Simulation summary

| compound | symmetry | case | functional | 1D u_rms(Sb) at 298 K (r2SCAN) [Å] |
|---|---|---|---|---|
| tolovkite (IrSbS) | P213 | element: Sb | r2SCAN, harmonic | 0.057 |
| Th3Pt3Sb4 | I-43d | element: Sb | r2SCAN, harmonic | 0.073 |
| TaK₂SbO₆ | #74 | element: Sb | r2SCAN, harmonic | 0.052 |
| RhRuSb₂ | #11 | element: Sb | r2SCAN, harmonic | 0.065 |